Formula; Symmetry; System; Theory; Remark; Result
Ag4TeSe5; I4/m; (110) surface, 12.3 Å film; rMS-RPBEl; doubtful: it includes the strain energy of another functional's geometry; specific surface energy 0.21 J m⁻²
tetragonal V3Te2; No. 139; neutral Va(V) (9-fold site), 25-atom simulation cell, Te-rich chemical potentials; LDA; doubtful: it includes the strain energy of another functional's geometry; ΔE_f 1.50 eV